Calculated properties

MnFeCoPd [P4mm], (110) surface, 3.8 Å film; PET-OMat-S (machine-learned potential); surface energy γ 1.75 J m-2
TiAlN (100) surface [I-4m2], film 4.2 angstroms in thickness; HSEsol (remark: doubtful: it includes the strain energy of another functional's geometry); surface energy γ 1.35 J m-2